Calculations on a neutral V(O) center (1-fold site) in C2BiO3 (C2/m) (cell size N_atoms = 36) with r²SCAN+D3(BJ) yield a mean radial shift ⟨Δr⟩ of the defect's first neighbours (negative if inward) of -0.269 Å and a largest displacement magnitude among host-lattice atoms of 0.586 Å.

With HSEsol, we obtain for a (100) slab of Na2InGaSe4 (sodium indium gallium selenide) (I-4) (film thickness 6.7 Å) a calculated smallest valence-to-conduction band gap at the same k-point of 2.201 eV.

With MS0, we obtain for a (10-10) slab of LiYbCu2P2 (lithium ytterbium copper phosphide) (P-3m1) (film thickness 13.6 Å) (remark: doubtful: it includes the strain energy of another functional's geometry) a surface energy σ of 1.5 J m⁻².

With PBEsol+SOC, we obtain for the (001) surface of NpSb (Fm-3m) (12.2 Å film) a magnetic moment of 1.8 μB per atom.

With HISS, we obtain for La2OSe2 (110) (Cmc2_1) (film thickness 12.0 Å) an ionization potential of 5.7 eV.

With HSE06, we obtain for 2H-copper aluminum oxide a calculated largest energy gap near the Fermi level of 3.491 eV and a calculated occupied-unoccupied gap of 3.491 eV.

Calculations on Hf3Ru3Ge2Si (P-62m) with r2SCAN yield a formation energy per atom of -0.9 eV per atom.

With r2SCAN, we obtain for a (11-20) slab of Ir-Rh-Co-Al compound IrRh2CoAl4 (R-3m) (film thickness 6.2 Å) a surface energy σ of 2.0 J m⁻².